Crystal  Case  Method  Remark  Et − Ev (+2/+1), a-InGaZn4O7 [eV]  Separation between the amorphous InGaZn4O7 conduction-band edge and the +2/+1 trap level, EC − Et [eV]  Et − Ev (+2/+1), a-HfO2 [eV]  Separation between the amorphous HfO2 conduction-band edge and the +2/+1 trap level, EC − Et [eV]  Et − Ev (+1/-1), a-InGaZn4O7 [eV]  Separation between the amorphous InGaZn4O7 conduction-band edge and the +1/-1 trap level, EC − Et [eV]
Ga_Hf near the a-HfO2/a-InGaZn4O7 interface  8-coordinated site (all O) in amorphous HfO2, 2.1 Å away from interface 2  hybrid DFT (HSE06)  one site in one model; involves a charge at which the stack's own anions bond to each other; this method missed its lab check  1.14  1.34  1.10  4.46  1.87  0.60